Simulation summary

## SrLi4CTe(11-20) surface (R3m), 10.6 Å thick
PBEsol results
remark: doubtful: the cells may differ in a second way, such as a distortion that only some of them made, so their differences needn't come from the stated change
IP: 2.7 eV